First-principles data

Mo((CH3)3CN)(N(CH3)2)2 adsorbed on Si-terminated tetragonal MoSi2(112) | rev-vdW-DF2 | smallest bond length between Mo of the adsorbate and Si of the surface: 2.50 Å | d_min(Mo_ads-Mo_surf): 3.30 Å | smallest bond length between N of the adsorbate and Si of the surface: 1.83 Å | C–C bond distance in the adsorbate: 1.54 Å | max. Mo-N bond length (adsorbate): 2.36 Å | max. C-N bond length (adsorbate): 1.48 Å